formula, symmetry, system, functional, minimum K–O interatomic distance in charge state +4 [Å], "off-center distance of the K dopant, charge state +4 [Å]", minimum K–O interatomic distance in charge state +2 [Å], "off-center distance of the K dopant, charge state +2 [Å]", minimum K–O interatomic distance in charge state 0 [Å], "off-center distance of the K dopant, charge state 0 [Å]"
rhombohedral LiNbO₃, "R3c, No. 161", potassium substituting for niobium, HSE, 2.54, 0.49, 2.58, 0.41, 2.39, 0.44